Computed values

Compound, Space group, Functional, Remark, Result
Ag5PO4Se, P4/nmm, r2SCAN+SOC, "The undoped crystal's own electrons and holes change the coefficient by 10 μV/K or more up to 10¹⁸ per cm³ at 600 K and up to 10¹⁹ at 900 K, and the second set's often at heavier doping and lower temperature too. Those values hang on the gap, and on giving electrons and holes the same relaxation time. r2SCAN usually makes a gap too narrow. HSE06 gives these bands a gap of 1.34 eV", Seebeck coefficient at zero doping and T = 600 K -148 uV/K; Seebeck coefficient at zero doping and T = 900 K -91 uV/K
AuAgSr2O4, C2/m, r2SCAN+SOC, -, Seebeck coefficient at zero doping and T = 900 K 8 uV/K
InCuSiTe4, I-4, HSE06+SOC, -, Seebeck coefficient Sa of the undoped material at 900 K -199 uV/K; intrinsic Seebeck coefficient along the c axis at 900 K 127 uV/K
Bi3O3S, R-3, HSE06+SOC, -, Seebeck coefficient at zero doping and T = 300 K 0 uV/K; Seebeck coefficient at zero doping and T = 600 K -1 uV/K; Seebeck coefficient at zero doping and T = 900 K 1 uV/K
Ti2Ca2BaH14, I4/mmm, r2SCAN+SOC, -, Seebeck coefficient at zero doping and T = 900 K 63 uV/K
SnZrTe4, Cmc2_1, HSE06+SOC, -, Seebeck coefficient at zero doping and T = 300 K 101 uV/K; Seebeck coefficient at zero doping and T = 600 K 48 uV/K; Seebeck coefficient at zero doping and T = 900 K 44 uV/K
ordered CdTe0.5Se0.25S0.25, I-42m, HSE06+SOC, -, Seebeck coefficient at zero doping and T = 600 K -674 uV/K; Seebeck coefficient at zero doping and T = 900 K -457 uV/K
BaP4Te2, Pnma, r2SCAN+SOC, "The undoped crystal's own electrons and holes change the coefficient by 10 μV/K or more up to 10¹⁸ per cm³ at 900 K, and the second set's often at heavier doping and lower temperature too. Those values hang on the gap, and on giving electrons and holes the same relaxation time. r2SCAN usually makes a gap too narrow. HSE06 gives these bands a gap of 1.64 eV", Seebeck coefficient Sa of the undoped material at 900 K 186 uV/K; intrinsic Sbb(900 K) -464 uV/K; intrinsic Seebeck coefficient along the c axis at 900 K -148 uV/K
Al3CuAs2Se2, P-4m2, r2SCAN+SOC, "The undoped crystal's own electrons and holes change the coefficient by 10 μV/K or more up to 10¹⁸ per cm³ at 900 K, and the second set's often at heavier doping and lower temperature too. Those values hang on the gap, and on giving electrons and holes the same relaxation time. r2SCAN usually makes a gap too narrow. HSE06 gives these bands a gap of 1.97 eV", Seebeck coefficient Sa of the undoped material at 900 K -448 uV/K; intrinsic Seebeck coefficient along the c axis at 900 K -734 uV/K
PdHfSi, Pnma, r2SCAN+SOC, "The undoped crystal's own electrons and holes change the coefficient by 10 μV/K or more up to 10²⁰ per cm³ at 300 K, up to 10²¹ at 600 K and up to 10²¹ at 900 K, and the second set's often at heavier doping and lower temperature too. Those values, of which some even have their sign reversed, hang on the overlap, and on giving electrons and holes the same relaxation time. HSE06 gives these bands no gap", intrinsic Seebeck coefficient along the c axis at 300 K -6 uV/K; intrinsic Seebeck coefficient along the c axis at 600 K -16 uV/K; intrinsic Seebeck coefficient along the c axis at 900 K -39 uV/K
Zn2HgSe3, Cc, r2SCAN+SOC, "The undoped crystal's own electrons and holes change the coefficient by 10 μV/K or more up to 10¹⁸ per cm³ at 900 K, and the second set's often at heavier doping and lower temperature too. Those values hang on the gap, and on giving electrons and holes the same relaxation time. r2SCAN usually makes a gap too narrow. HSE06 gives these bands a gap of 1.32 eV", Seebeck coefficient at zero doping and T = 600 K -517 uV/K; Seebeck coefficient at zero doping and T = 900 K -338 uV/K
Ag2CdSnTe4, I-42m, r2SCAN+SOC, "The undoped crystal's own electrons and holes change the coefficient by 10 μV/K or more up to 10¹⁹ per cm³ at 300 K, up to 10¹⁹ at 600 K and up to 10²⁰ at 900 K, and the second set's often at heavier doping and lower temperature too. Those values, of which some even have their sign reversed, hang on the gap, and on giving electrons and holes the same relaxation time. r2SCAN usually makes a gap too narrow. HSE06 gives these bands a gap of 0.38 eV", Seebeck coefficient Sa of the undoped material at 300 K -80 uV/K; Seebeck coefficient Sa of the undoped material at 600 K -94 uV/K; Seebeck coefficient Sa of the undoped material at 900 K -80 uV/K; intrinsic Seebeck coefficient along the c axis at 300 K -70 uV/K; intrinsic Seebeck coefficient along the c axis at 600 K -74 uV/K; intrinsic Seebeck coefficient along the c axis at 900 K -38 uV/K
CuSi2P3, Cc, r2SCAN+SOC, "The undoped crystal's own electrons and holes change the coefficient by 10 μV/K or more up to 10¹⁸ per cm³ at 600 K and up to 10¹⁹ at 900 K, and the second set's often at heavier doping and lower temperature too. Those values, of which some even have their sign reversed, hang on the gap, and on giving electrons and holes the same relaxation time. r2SCAN usually makes a gap too narrow. HSE06 gives these bands a gap of 0.98 eV", intrinsic S at T = 300 K along the principal axis with the smallest σ 812 uV/K; intrinsic S at T = 600 K along the principal axis with the smallest σ 198 uV/K; intrinsic S at T = 900 K along the principal axis with the smallest σ -349 uV/K
Ba3Ge2N2, P2_1/m, r2SCAN+SOC, "The undoped crystal's own electrons and holes change the coefficient by 10 μV/K or more up to 10²¹ per cm³ at 300 K, up to 10²¹ at 600 K and up to 10²¹ at 900 K, and the second set's often at heavier doping and lower temperature too. Those values, of which some even have their sign reversed, hang on the overlap, and on giving electrons and holes the same relaxation time. r2SCAN can close a real gap. HSE06 gives these bands no gap", intrinsic S at T = 300 K along the principal axis with the smallest σ -2 uV/K; intrinsic S at T = 600 K along the principal axis with the smallest σ -5 uV/K; intrinsic S at T = 900 K along the principal axis with the smallest σ -9 uV/K
TbCu4In, F-43m, r2SCAN+SOC, "The undoped crystal's own electrons and holes change the coefficient by 10 μV/K or more up to 10²⁰ per cm³ at 300 K, up to 10²¹ at 600 K and up to 10²¹ at 900 K, and the second set's often at heavier doping and lower temperature too. Those values hang on the overlap, and on giving electrons and holes the same relaxation time. r2SCAN can close a real gap. In the DFT code and without spin-orbit coupling, HSE06 gives these bands no gap", Seebeck coefficient at zero doping and T = 300 K 11 uV/K; Seebeck coefficient at zero doping and T = 600 K 7 uV/K; Seebeck coefficient at zero doping and T = 900 K 3 uV/K
Pb3Li8, R-3m, r2SCAN+SOC, "The undoped crystal's own electrons and holes change the coefficient by 10 μV/K or more up to 10²⁰ per cm³ at 300 K, up to 10²¹ at 600 K and up to 10²¹ at 900 K, and the second set's often at heavier doping and lower temperature too. Those values hang on the overlap, and on giving electrons and holes the same relaxation time. r2SCAN can close a real gap. HSE06 gives these bands no gap", Seebeck coefficient at zero doping and T = 300 K 2 uV/K; Seebeck coefficient at zero doping and T = 600 K 4 uV/K; Seebeck coefficient at zero doping and T = 900 K 6 uV/K